gas-phase reaction Mo(CO)5(PH3) → Mo(CO)4(PH3) + CO by ωB97M-V//PBE0-D3(BJ) (remark: this method missed its lab check) → bond dissociation enthalpy at 298 K 156.1 kJ/mol, Gibbs energy of reaction at 298 K and 1 bar 115 kJ/mol, Gibbs energy of reaction at 500 K and 1 bar 86 kJ/mol, Gibbs energy of reaction at 700 K and 1 bar 56 kJ/mol
gas-phase reaction TiH(NMe2)3 → TiH(NMe2)2 + NMe2 by ωB97M-V//PBE0-D3(BJ) (remark: not checked against measurements; unsure, as CCSD(T) disagrees) → bond dissociation enthalpy at 298 K 329.3 kJ/mol, Gibbs energy of reaction at 298 K and 1 bar 269 kJ/mol, Gibbs energy of reaction at 500 K and 1 bar 228 kJ/mol, Gibbs energy of reaction at 700 K and 1 bar 188 kJ/mol
gas-phase reaction GaMe(OH)2 → Ga(OH)2 + Me by PBE0-D3(BJ) (remark: not checked against measurements) → bond dissociation enthalpy at 298 K 308.2 kJ/mol, reaction entropy at 298 K and 1 bar 145 J/(mol K)
the gas-phase reaction ZrF4(NMe3) → ZrF4 + NMe3 by ωB97M-V//PBE0-D3(BJ) (remark: not checked against measurements) → bond dissociation enthalpy at 298 K 111.1 kJ/mol, Gibbs energy of reaction at 298 K and 1 bar 63 kJ/mol, Gibbs energy of reaction at 500 K and 1 bar 29 kJ/mol, Gibbs energy of reaction at 700 K and 1 bar -4 kJ/mol
the gas-phase reaction POCl3 → POCl2 + Cl by ωB97M(2)//PBE0-D3(BJ) → bond dissociation enthalpy at 298 K 360.8 kJ/mol
gas-phase reaction ZrMe(NMe2)3 → ZrMe(NMe2)2 + NMe2 by ωB97M(2)//PBE0-D3(BJ) (remark: not checked against measurements) → bond dissociation enthalpy at 298 K 384.5 kJ/mol
gas-phase reaction CF → C + F by ωB97M(2)//PBE0-D3(BJ) → bond dissociation enthalpy at 298 K 545.3 kJ/mol
gas-phase reaction Cu(acac)(NMe3) → Cu(acac) + NMe3, acac: acetylacetonato by ωB97M-V//PBE0-D3(BJ) (remark: this method missed its lab check) → bond dissociation enthalpy at 298 K 120.2 kJ/mol, Gibbs energy of reaction at 298 K and 1 bar 73 kJ/mol, Gibbs energy of reaction at 500 K and 1 bar 38 kJ/mol, Gibbs energy of reaction at 700 K and 1 bar 5 kJ/mol
the gas-phase reaction Zr(GeH3)Cl3 → ZrCl3 + GeH3 by ωB97M-V//PBE0-D3(BJ) (remark: not checked against measurements) → bond dissociation enthalpy at 298 K 218.1 kJ/mol, Gibbs energy of reaction at 298 K and 1 bar 172 kJ/mol, Gibbs energy of reaction at 500 K and 1 bar 139 kJ/mol, Gibbs energy of reaction at 700 K and 1 bar 107 kJ/mol
the gas-phase reaction W(SiMe3)F5 → WF5 + SiMe3 by ωB97M(2)//PBE0-D3(BJ) (remark: not checked against measurements) → bond dissociation enthalpy at 298 K 197.5 kJ/mol
the gas-phase reaction ZnMe → Zn + Me by PBE0-D3(BJ) → bond dissociation enthalpy at 298 K 74.5 kJ/mol, reaction entropy at 298 K and 1 bar 101 J/(mol K)
gas-phase reaction Ga(iPr)Cl2 → GaCl2 + iPr by r2SCAN-D4//PBE0-D3(BJ) (remark: not checked against measurements) → bond dissociation enthalpy at 298 K 253.3 kJ/mol
gas-phase reaction TiCl3(OH) → TiCl2(OH) + Cl by CCSD(T)//PBE0-D3(BJ) → bond dissociation enthalpy at 298 K 377.8 kJ/mol
gas-phase reaction SnMe(NH2)3 → SnMe(NH2)2 + NH2 by r2SCAN-D4//PBE0-D3(BJ) (remark: not checked against measurements) → bond dissociation enthalpy at 298 K 281.7 kJ/mol
the gas-phase reaction Sc(OiPr)3 → Sc(OiPr)2 + OiPr by ωB97M-V//PBE0-D3(BJ) (remark: not checked against measurements) → bond dissociation enthalpy at 298 K 476.7 kJ/mol, Gibbs energy of reaction at 298 K and 1 bar 428 kJ/mol, Gibbs energy of reaction at 500 K and 1 bar 392 kJ/mol, Gibbs energy of reaction at 700 K and 1 bar 356 kJ/mol
the gas-phase reaction AlMe2(NMe2) → AlMe(NMe2) + Me by CCSD(T)//PBE0-D3(BJ) (remark: not checked against measurements) → bond dissociation enthalpy at 298 K 347.3 kJ/mol
gas-phase reaction CuCp(PMe3) → CuCp + PMe3 by ωB97M-V//PBE0-D3(BJ) (remark: this method missed its lab check; unsure, as CCSD(T) disagrees) → bond dissociation enthalpy at 298 K 205.5 kJ/mol, Gibbs energy of reaction at 298 K and 1 bar 156 kJ/mol, Gibbs energy of reaction at 500 K and 1 bar 120 kJ/mol, Gibbs energy of reaction at 700 K and 1 bar 84 kJ/mol
gas-phase reaction AsMe2(SiH3) → AsMe2 + SiH3 by CCSD(T)//PBE0-D3(BJ) → bond dissociation enthalpy at 298 K 263.3 kJ/mol
gas-phase reaction TeFCl → TeCl + F by ωB97M-V//PBE0-D3(BJ) (remark: spin-orbit coupling is treated only roughly) → bond dissociation enthalpy at 298 K 341.3 kJ/mol, Gibbs energy of reaction at 298 K and 1 bar 308 kJ/mol, Gibbs energy of reaction at 500 K and 1 bar 284 kJ/mol, Gibbs energy of reaction at 700 K and 1 bar 261 kJ/mol
the gas-phase reaction SnF(OH)3 → SnF(OH)2 + OH by r2SCAN-D4//PBE0-D3(BJ) (remark: not checked against measurements) → bond dissociation enthalpy at 298 K 345.4 kJ/mol
gas-phase reaction Ta(NEt)(OEt)3 → Ta(NEt)(OEt)2 + OEt by CCSD(T)//PBE0-D3(BJ) (remark: not checked against measurements) → bond dissociation enthalpy at 298 K 479.8 kJ/mol
gas-phase reaction Hf(NH2)3(NMe2) → Hf(NH2)2(NMe2) + NH2 by ωB97M(2)//PBE0-D3(BJ) (remark: not checked against measurements; a structure keeps a stray imaginary mode) → bond dissociation enthalpy at 298 K 442.8 kJ/mol
gas-phase reaction Zr(NMe2)3(acac) → Zr(NMe2)3 + acac, acac: acetylacetonato by ωB97M-V//PBE0-D3(BJ) (remark: not checked against measurements) → bond dissociation enthalpy at 298 K 511.8 kJ/mol, Gibbs energy of reaction at 298 K and 1 bar 446 kJ/mol, Gibbs energy of reaction at 500 K and 1 bar 402 kJ/mol, Gibbs energy of reaction at 700 K and 1 bar 358 kJ/mol
gas-phase reaction Si(NEt2)(OMe)3 → Si(OMe)3 + NEt2 by CCSD(T)//PBE0-D3(BJ) (remark: not checked against measurements) → bond dissociation enthalpy at 298 K 430.2 kJ/mol
the gas-phase reaction Co(MeCp)(C4H6) → Co(C4H6) + MeCp, C4H6: butadiene by ωB97M-V//PBE0-D3(BJ) (remark: not checked against measurements; unsure, as CCSD(T) disagrees; a ground state's spin is unsure) → bond dissociation enthalpy at 298 K 376.5 kJ/mol, Gibbs energy of reaction at 298 K and 1 bar 309 kJ/mol, Gibbs energy of reaction at 500 K and 1 bar 263 kJ/mol, Gibbs energy of reaction at 700 K and 1 bar 217 kJ/mol
the gas-phase reaction MoCl5(PMe3) → MoCl5 + PMe3 by ωB97M(2)//PBE0-D3(BJ) (remark: this method missed its lab check) → bond dissociation enthalpy at 298 K 145.2 kJ/mol
gas-phase reaction AlMeCl2(C2H4) → AlMeCl2 + C2H4 by PBE0-D3(BJ) (remark: this method missed its lab check) → bond dissociation enthalpy at 298 K 47.3 kJ/mol, reaction entropy at 298 K and 1 bar 136 J/(mol K)
gas-phase reaction SnHCl3 → SnCl3 + H by PBE0-D3(BJ) → bond dissociation enthalpy at 298 K 277.4 kJ/mol, reaction entropy at 298 K and 1 bar 119 J/(mol K)
gas-phase reaction MnCp(CO)3 → MnCp(CO)2 + CO by PBE0-D3(BJ) (remark: this method missed its lab check; a ground state's spin is unsure) → bond dissociation enthalpy at 298 K 200.7 kJ/mol, reaction entropy at 298 K and 1 bar 169 J/(mol K)
gas-phase reaction BCl2(NEtMe) → BCl2 + NEtMe by r2SCAN-D4//PBE0-D3(BJ) (remark: not checked against measurements) → bond dissociation enthalpy at 298 K 480.8 kJ/mol
gas-phase reaction ZrMe → Zr + Me by ωB97M(2)//PBE0-D3(BJ) (remark: not checked against measurements; a ground state's spin is unsure; spin-orbit coupling is treated only roughly) → bond dissociation enthalpy at 298 K 248.1 kJ/mol
gas-phase reaction Ta(vinyl)F4 → TaF4 + vinyl by ωB97M(2)//PBE0-D3(BJ) (remark: not checked against measurements) → bond dissociation enthalpy at 298 K 332.1 kJ/mol